Calculated properties

With DFT-PBEsol, we obtain for BaPbCl4 (P4/mmm) a Debye temperature Θ_D from the average sound velocity of 178.0 K.